Computed values

| Formula | Space group | Case | Method | Result | lab value |
|---|---|---|---|---|---|
| Au<sub>6</sub>AgPd | Cmmm | - | HSE12 | DOS within ~0.2 eV of E<sub>F</sub> 0.247 states/eV per atom | - |
| Na | Im-3m | -0.75% biaxial strain in the (111) plane | r²SCAN+D3(BJ)-ATM | DOS within ~0.2 eV of E<sub>F</sub> 0.432 states/eV per atom; mean carrier speed at the Fermi energy 11.30 10⁵ m/s; Drude ħω_p (rms average over x, y and z) 6.234 eV; in-plane Drude plasma frequency 6.236 eV; intraband plasma energy for polarisation parallel to the c axis 6.231 eV; ρ<sub>0λ</sub> averaged over transport directions 13.87 10⁻¹⁶ Ω m² | unstrained Na (Im-3m): plasma energy = 5.91 eV (from optical plasma edge, core polarisation neglected); unstrained Na (bcc, Im-3m): plasma energy = 5.71 eV (optical) |